According to r2SCAN+rVV10, a single H2 molecule on suspended graphene with one H-terminated nanopore (one six-atom ring missing, one H on each of 6 rim atoms) (at the transition state for permeation) has an aperture widening (avg. in-plane shift of nearest atoms away from guest) of 0.03 angstrom, a maximum atomic displacement in the sheet of 0.58 angstrom, a sheet deformation energy of 0.08 eV and a total magnetic moment μ_tot (spin contribution) of 0.00 Bohr magnetons.